First-principles data

compound & system & method & remark & result \\
\hline
clean Mo(110) & surface Mo atom (bonded to 10 Mo, and to Si of the adsorbate; 0.1 Å below the adsorbate-free surface's top heavy atom) beside the adsorbed product of the step SiCl4 → SiCl3* + Cl*, coverage 0.89 per nm² & PBEsol ΔSCF on r2SCAN+rVV10 geometries & its lab check passed, but had no case like this; the product may have lower forms & Mo 3d5/2 XPS peak position on a Fermi-referenced binding-energy scale calibrated with one measured line 227.43 eV; XPS chemical shift of Mo 3d5/2 from the substrate component -0.47 eV \\
zinc-blende ZnS(110), with one H2S for each top Zn, a third of them split into SH and H & Mo atom (in ClMoO2; bonded to 2 O and Cl, and to S of the surface) of the adsorbed product of the step S-H* + MoO2Cl2 → S-MoO2Cl* + HCl, coverage 0.82 per nm² & HSE06 ΔSCF on r2SCAN+rVV10 geometries & its lab check passed, but had no case like this; the surface is metastable, as it has a lower form; its calibration, in a metal, may not carry over; the product may have lower forms; less sure, as electrons probably drifted into a level that the hole pulls down; functionals disagree widely; less sure for a transition metal in a compound & binding energy E$_{b}$ of the molybdenum 3d5/2 level with respect to the vacuum level of the surface without adsorbates (calibrated to one measured line) 237.08 eV \\